First-principles data

With r2SCAN+rVV10, we obtain for KTlZrS3 (P21/m) an energy cost of the most favourable interchange of two atoms of different species of 0.01 eV.